Simulation summary

- gaseous CoCp(CO)(SMe2), name: carbonyl(cyclopentadienyl)(dimethyl sulfide)cobalt: G0W0@ωB97X-D3(BJ)//ωB97X-D3(BJ) (remark: not checked against measurements; a ground state's spin is unsure) binding energy of occupied level 13 (counted from the highest, with levels of like energy grouped) 14.5 eV, binding energy of occupied level 14 (counted from the highest, with levels of like energy grouped) 14.6 eV, binding energy of occupied level 15 (counted from the highest, with levels of like energy grouped) 14.6 eV, binding energy of occupied level 16 (counted from the highest, with levels of like energy grouped) 15.1 eV, binding energy of occupied level 17 (counted from the highest, with levels of like energy grouped) 15.7 eV, binding energy of occupied level 18 (counted from the highest, with levels of like energy grouped) 15.9 eV
- gaseous FeBr(CO)2, name: bromodicarbonyliron: G0W0@ωB97X-D3(BJ)//ωB97X-D3(BJ) (remark: not checked against measurements; a ground state's spin is unsure) binding energy of occupied level 13 (counted from the highest, with levels of like energy grouped) 15.7 eV, binding energy of occupied level 14 (counted from the highest, with levels of like energy grouped) 16.0 eV, binding energy of occupied level 15 (counted from the highest, with levels of like energy grouped) 16.6 eV, binding energy of occupied level 16 (counted from the highest, with levels of like energy grouped) 17.0 eV, binding energy of occupied level 17 (counted from the highest, with levels of like energy grouped) 17.1 eV, binding energy of occupied level 18 (counted from the highest, with levels of like energy grouped) 20.0 eV
- gaseous As(SMe)3, name: tris(methanethiolato)arsine: G0W0@ωB97X-D3(BJ)//ωB97X-D3(BJ) (remark: not checked against measurements) binding energy of occupied level 13 (counted from the highest, with levels of like energy grouped) 20.1 eV, binding energy of occupied level 14 (counted from the highest, with levels of like energy grouped) 21.8 eV, binding energy of occupied level 15 (counted from the highest, with levels of like energy grouped) 24.1 eV, binding energy of occupied level 16 (counted from the highest, with levels of like energy grouped) 24.7 eV
- gaseous IrCp(CO)2, name: dicarbonyl(cyclopentadienyl)iridium: G0W0@ωB97X-D3(BJ)//ωB97X-D3(BJ) (remark: not checked against measurements) binding energy of occupied level 13 (counted from the highest, with levels of like energy grouped) 18.3 eV, binding energy of occupied level 14 (counted from the highest, with levels of like energy grouped) 18.5 eV, binding energy of occupied level 15 (counted from the highest, with levels of like energy grouped) 18.7 eV, binding energy of occupied level 16 (counted from the highest, with levels of like energy grouped) 19.0 eV, binding energy of occupied level 17 (counted from the highest, with levels of like energy grouped) 23.3 eV, binding energy of occupied level 18 (counted from the highest, with levels of like energy grouped) 27.8 eV
- gaseous La(OH)(OiPr)2, name: hydroxodiisopropoxolanthanum: G0W0@ωB97X-D3(BJ)//ωB97X-D3(BJ) (remark: not checked against measurements) binding energy of occupied level 13 (counted from the highest, with levels of like energy grouped) 22.1 eV, binding energy of occupied level 14 (counted from the highest, with levels of like energy grouped) 23.3 eV, binding energy of occupied level 15 (counted from the highest, with levels of like energy grouped) 24.7 eV, binding energy of occupied level 16 (counted from the highest, with levels of like energy grouped) 25.2 eV, binding energy of occupied level 17 (counted from the highest, with levels of like energy grouped) 25.3 eV, binding energy of occupied level 18 (counted from the highest, with levels of like energy grouped) 29.2 eV
- gaseous RuO3F2, name: difluorotrioxoruthenium: G0W0@ωB97X-D3(BJ)//ωB97X-D3(BJ) (remark: not checked against measurements; spin-contaminated) binding energy of occupied level 13 (counted from the highest, with levels of like energy grouped) 31.9 eV, binding energy of occupied level 14 (counted from the highest, with levels of like energy grouped) 35.8 eV
- gaseous Hf(NMe2)3(NSi2H6), name: tris(dimethylamido)(disilylamido)hafnium: G0W0@ωB97X-D3(BJ)//ωB97X-D3(BJ) (remark: not checked against measurements) binding energy of occupied level 13 (counted from the highest, with levels of like energy grouped) 15.0 eV, binding energy of occupied level 14 (counted from the highest, with levels of like energy grouped) 15.4 eV, binding energy of occupied level 15 (counted from the highest, with levels of like energy grouped) 16.0 eV, binding energy of occupied level 16 (counted from the highest, with levels of like energy grouped) 16.7 eV, binding energy of occupied level 17 (counted from the highest, with levels of like energy grouped) 18.0 eV, binding energy of occupied level 18 (counted from the highest, with levels of like energy grouped) 19.8 eV
- gaseous GaF(NH2), name: amidofluorogallium: G0W0@ωB97X-D3(BJ)//ωB97X-D3(BJ) (remark: not checked against measurements) binding energy of occupied level 13 (counted from the highest, with levels of like energy grouped) 27.4 eV, binding energy of occupied level 14 (counted from the highest, with levels of like energy grouped) 34.9 eV
- gaseous ZrCl4(OMe2), name: tetrachloro(dimethyl ether)zirconium: G0W0@ωB97X-D3(BJ)//ωB97X-D3(BJ) (remark: not checked against measurements) binding energy of occupied level 13 (counted from the highest, with levels of like energy grouped) 15.4 eV, binding energy of occupied level 14 (counted from the highest, with levels of like energy grouped) 17.6 eV, binding energy of occupied level 15 (counted from the highest, with levels of like energy grouped) 17.8 eV, binding energy of occupied level 16 (counted from the highest, with levels of like energy grouped) 22.7 eV, binding energy of occupied level 17 (counted from the highest, with levels of like energy grouped) 24.1 eV, binding energy of occupied level 18 (counted from the highest, with levels of like energy grouped) 24.5 eV
- gaseous W(tBu)F5, name: (tert-butyl)pentafluorotungsten: G0W0@ωB97X-D3(BJ)//ωB97X-D3(BJ) (remark: not checked against measurements) binding energy of occupied level 13 (counted from the highest, with levels of like energy grouped) 16.9 eV, binding energy of occupied level 14 (counted from the highest, with levels of like energy grouped) 17.3 eV, binding energy of occupied level 15 (counted from the highest, with levels of like energy grouped) 17.9 eV, binding energy of occupied level 16 (counted from the highest, with levels of like energy grouped) 18.3 eV, binding energy of occupied level 17 (counted from the highest, with levels of like energy grouped) 18.9 eV, binding energy of occupied level 18 (counted from the highest, with levels of like energy grouped) 22.9 eV
- gaseous TaF4(NHtBu), name: (tert-butylamido)tetrafluorotantalum: G0W0@ωB97X-D3(BJ)//ωB97X-D3(BJ) (remark: not checked against measurements) binding energy of occupied level 13 (counted from the highest, with levels of like energy grouped) 15.7 eV, binding energy of occupied level 14 (counted from the highest, with levels of like energy grouped) 15.8 eV, binding energy of occupied level 15 (counted from the highest, with levels of like energy grouped) 15.8 eV, binding energy of occupied level 16 (counted from the highest, with levels of like energy grouped) 16.3 eV, binding energy of occupied level 17 (counted from the highest, with levels of like energy grouped) 16.3 eV, binding energy of occupied level 18 (counted from the highest, with levels of like energy grouped) 16.7 eV
- gaseous BCl2(NEt2), name: dichloro(diethylamino)borane: G0W0@ωB97X-D3(BJ)//ωB97X-D3(BJ) binding energy of occupied level 13 (counted from the highest, with levels of like energy grouped) 16.1 eV, binding energy of occupied level 14 (counted from the highest, with levels of like energy grouped) 16.7 eV, binding energy of occupied level 15 (counted from the highest, with levels of like energy grouped) 17.6 eV
- gaseous Co(MeCp), name: (methylcyclopentadienyl)cobalt: G0W0@ωB97X-D3(BJ)//ωB97X-D3(BJ) (remark: not checked against measurements) binding energy of occupied level 13 (counted from the highest, with levels of like energy grouped) 13.2 eV, binding energy of occupied level 14 (counted from the highest, with levels of like energy grouped) 14.3 eV, binding energy of occupied level 15 (counted from the highest, with levels of like energy grouped) 14.3 eV, binding energy of occupied level 16 (counted from the highest, with levels of like energy grouped) 16.3 eV, binding energy of occupied level 17 (counted from the highest, with levels of like energy grouped) 17.1 eV, binding energy of occupied level 18 (counted from the highest, with levels of like energy grouped) 17.5 eV